First-principles data

Formula; System; Method; Remark; Initial-state O 1s binding-energy shift (relative to its element's mean in the defect-free film) [eV]; Initial-state O 1s binding-energy shift (relative to the same atom without the defect) [eV]
amorphous In-Ga-Zn oxide (In:Ga:Zn = 1:3:6); "O atom (bonded to 1 In, 1 Ga and 2 Zn; to 1 In, 1 Ga and 1 Zn without the defect; 3.36 Å from the defect) at interstitial H (charge -1; as H on metal; nearest metals Zn at 1.7 Å, Ga at 1.9 Å, Ga at 2.8 Å, In at 2.8 Å and Zn at 2.9 Å)"; r²SCAN; "not checked against measurements; a learned potential made the glass; usually not the lowest form at this charge; without the cell's charged background, about 0.2 eV higher per unit of positive charge; with the core hole its sign may differ"; -0.22; 0.14
amorphous gallium zinc oxide with an atomic Ga:Zn ratio of 5:1; "O atom (bonded to 2 Ga and 1 Zn; 3.98 Å from the defect) at an O vacancy (charge +2; the missing O was bonded to 2 Ga and 1 Zn; nearest metals Zn at 2.2 Å, Ga at 2.4 Å, Ga at 2.9 Å, Zn at 3.3 Å and Ga at 3.3 Å)"; r²SCAN; "not checked against measurements; a learned potential made the glass; includes a lasting rearrangement of the glass; without the cell's charged background, about 0.2 eV higher per unit of positive charge; with the core hole its sign may differ"; -0.49; 0.02
amorphous multicomponent oxide with In, Ga and Zn cations in a mole ratio of 5:1:6; "O atom (bonded to 3 In and 1 Zn; 3.49 Å from the defect) at interstitial H (charge -1; as a hydroxyl; nearest metals Zn at 2.2 Å, Zn at 2.4 Å, In at 2.5 Å, Zn at 2.7 Å and In at 2.7 Å)"; r²SCAN; "not checked against measurements; a learned potential made the glass; it may ionize in a larger cell; metals trap two of the electrons, and in HSE06 such forms are almost never as stable as charge +1; without the cell's charged background, about 0.2 eV higher per unit of positive charge; with the core hole its sign may differ"; 0.12; 0.07
amorphous indium zinc oxide with an atomic In:Zn ratio of 1:2; "O atom (bonded to 1 In and 3 Zn; 2.54 Å from the defect) at interstitial H (charge -1; as a hydroxyl; nearest metals Zn at 2.4 Å, In at 2.5 Å, Zn at 2.6 Å, In at 2.7 Å and Zn at 2.7 Å)"; r²SCAN; "not checked against measurements; a learned potential made the glass; it may ionize in a larger cell; metals trap two of the electrons, and in HSE06 such forms are almost never as stable as charge +1; without the cell's charged background, about 0.2 eV higher per unit of positive charge; with the core hole its sign may differ"; 0.15; -0.08